DFT results

1. Pt3Te2 in #15: DFT (r2SCAN) shear modulus G 46.2 GPa, elastic modulus 125 GPa, Poisson's ratio 0.35, ρ 13.9 g cm⁻³, bulk modulus (K) 137 GPa, universal anisotropy 0.43